Computed values

Task: estimate the LDA result for Cu5Fe (Cmmm).
Answer: density of states within about 0.2 eV of the Fermi level 0.832 states/eV per atom, spin polarisation near the Fermi level -67.16 % and largest spin moment on one atom 2.617 μB

Q: What does vdW-DF-C09 give for hexagonal ZrIrSi (P-62m)?
A: The density of states within about 0.2 eV of the Fermi level is 0.502 states/eV per atom.

Q: What does r²SCAN give for hexagonal VRu3 (P63/mmc)?
A: The density of states within about 0.2 eV of the Fermi level is 1.322 states/eV per atom.

Task: estimate the rev-vdW-DF2 result for orthorhombic Ag3Pd5 (Imm2).
Answer: density of states within about 0.2 eV of the Fermi level 0.898 states/eV per atom

Q: What does PBEsol give for tetragonal Pt2Cu3Al5 (P4/mmm) (uniaxial strain ε = +3.6% along [110])?
A: The density of states within about 0.2 eV of the Fermi level is 0.283 states/eV per atom, the energy relative to the unstrained cell is 5.492 meV/atom and the uniaxial stress, positive in tension is 3.927 GPa.

Task: estimate the rev-vdW-DF2 result for orthorhombic AgF2 (Immm) (ε_biax = +1.5% in the (010) plane).
Answer: density of states within about 0.2 eV of the Fermi level 0.597 states/eV per atom, mean Fermi velocity 1.955 10⁵ m/s, energy relative to the unstrained cell 2.147 meV/atom and mean in-plane stress, positive in tension 1.708 GPa

Task: estimate the r²SCAN result for A15 Zr3Au.
Answer: density of states within about 0.2 eV of the Fermi level 0.971 states/eV per atom

Q: What does r²SCAN give for rhombohedral PtPdGe2Si2 (R-3m)?
A: The density of states within about 0.2 eV of the Fermi level is 0.325 states/eV per atom.

Task: estimate the r²SCAN result for cubic MgPt4Ag (F-43m) (remark: doubtful).
Answer: density of states within about 0.2 eV of the Fermi level 0.457 states/eV per atom

Q: What does r²SCAN give for orthorhombic Zr3NiGe2Si2 (Pmm2) (pressurized to 10 GPa)?
A: The density of states within about 0.2 eV of the Fermi level is 0.341 states/eV per atom.

Task: estimate the PBEsol result for monoclinic Rh6Pt (C2/m) (uniaxial strain ε = -0.8% along [010]).
Answer: density of states within about 0.2 eV of the Fermi level 1.365 states/eV per atom, energy relative to the unstrained cell 0.865 meV/atom and uniaxial stress, positive in tension -2.558 GPa

Task: estimate the HSE06 result for hexagonal Co3Si (P63/mmc) (uniaxial strain ε = +2% along [0001]).
Answer: density of states within about 0.2 eV of the Fermi level 0.489 states/eV per atom, energy relative to the unstrained cell 5.598 meV/atom and uniaxial stress, positive in tension 9.105 GPa

Q: What does PBEsol+D3(BJ) give for orthorhombic Au6CdPb (Pmm2)?
A: The density of states within about 0.2 eV of the Fermi level is 0.353 states/eV per atom.

Task: estimate the mBEEF result for Ge3Sn6C (R3m).
Answer: density of states within about 0.2 eV of the Fermi level 0.121 states/eV per atom

Q: What does r²SCAN give for monoclinic TaCu5 (C2/m)?
A: The density of states within about 0.2 eV of the Fermi level is 0.368 states/eV per atom and the energy relative to the P4/mmm structure is 42.87 meV/atom.

Q: What does r²SCAN give for SrAu3Pb (P4/nmm)?
A: The density of states within about 0.2 eV of the Fermi level is 0.392 states/eV per atom.